DFT results

We ran r2SCAN+U on Bi2O5 (C2/c, monoclinic) (no spin) and found that its crystal density is 8.77 g cm⁻³ and its density of states at the Fermi energy is 0.039 per eV per atom.
When a (1 1 0) slab of GaBAs2 (Pna2_1, orthorhombic) is calculated with r2SCAN meta-GGA, the E_surf is 0.76 J m⁻².